Relaxed structures from a DFT study of the recoil ejection of Hf from the surface of a rearranged form of bare monoclinic HfO2(001), then modified (O replaced by S: 11.4 per nm²)

They can include metastable forms, forms that only their symmetry keeps from distorting, and reference structures, such as a clean host or a free molecule. Many lattices were held, and may come from another functional. Learned potentials proposed many of the starting structures, and made any amorphous part.

A slab (32 Hf, 52 O and 12 S atoms), relaxed in r2SCAN with the first 24 atoms held:
96
Lattice="10.179 0 0 0 10.3684 0 0 0 24.6" pbc="T T F"
O 4.043 3.686 2
O 9.132 3.686 2
O 4.043 8.87 2
O 9.132 8.87 2
O 1.29 1.035 2.263
O 6.38 1.035 2.263
O 1.29 6.219 2.263
O 6.38 6.219 2.263
Hf 2.806 4.949 2.895
Hf 7.896 4.949 2.895
Hf 2.806 10.133 2.895
Hf 7.896 10.133 2.895
Hf 0.106 2.399 3.099
Hf 5.196 2.399 3.099
Hf 0.106 7.583 3.099
Hf 5.196 7.583 3.099
O 1.55 3.67 3.667
O 6.64 3.67 3.667
O 1.55 8.854 3.667
O 6.64 8.854 3.667
O 3.633 1.3 3.998
O 8.723 1.3 3.998
O 3.633 6.484 3.998
O 8.723 6.484 3.998
O 3.913 3.975 4.595
O 9.005 3.976 4.583
O 3.915 9.16 4.583
O 9.002 9.159 4.595
O 0.893 1.571 4.965
O 5.981 1.577 4.966
O 0.891 6.761 4.966
O 5.983 6.755 4.965
Hf 2.463 2.801 5.458
Hf 7.543 2.823 5.467
Hf 2.454 8.008 5.467
Hf 7.553 7.985 5.458
Hf 4.769 0.224 5.807
Hf 9.844 0.238 5.822
Hf 4.755 5.422 5.822
Hf 9.858 5.408 5.807
O 1.172 4.084 6.363
O 6.271 4.122 6.366
O 1.181 9.306 6.365
O 6.261 9.269 6.363
O 3.242 1.305 6.684
O 8.336 1.348 6.691
O 3.247 6.532 6.691
O 8.331 6.49 6.684
O 3.545 3.854 7.175
O 8.656 3.864 7.152
O 3.566 9.048 7.152
O 8.635 9.039 7.175
O 0.53 1.069 7.623
O 5.638 1.069 7.612
O 0.549 6.253 7.612
O 5.62 6.253 7.623
Hf 7.188 4.997 8.123
Hf 2.099 10.181 8.123
Hf 1.954 4.843 8.177
Hf 7.044 10.027 8.177
Hf 4.388 2.43 8.391
Hf 9.378 2.353 8.395
Hf 4.289 7.537 8.395
Hf 9.478 7.615 8.391
O 0.522 3.825 9.131
O 5.831 3.773 9.11
O 0.742 8.957 9.11
O 5.611 9.009 9.131
O 2.919 1.314 9.249
O 8.009 6.498 9.249
O 8.045 1.078 9.3
O 2.956 6.262 9.3
O 8.228 3.788 9.746
O 3.139 8.973 9.746
O 3.146 3.773 9.807
O 8.236 8.957 9.807
S 5.319 1.3 10.709
S 0.393 1.498 10.705
S 0.23 6.485 10.709
S 5.482 6.682 10.705
Hf 6.559 3.457 11.05
Hf 9.731 3.955 11.144
Hf 1.47 8.642 11.05
Hf 4.641 9.14 11.144
Hf 8.446 0.229 11.163
Hf 2.895 2.217 11.192
Hf 3.356 5.413 11.163
Hf 7.984 7.402 11.192
S 2.785 0.061 12.413
S 7.874 5.245 12.413
S 8.142 2.273 12.536
S 1.622 4.071 12.499
S 3.053 7.458 12.536
S 6.712 9.255 12.499
S 4.629 3.811 12.551
S 9.718 8.995 12.551
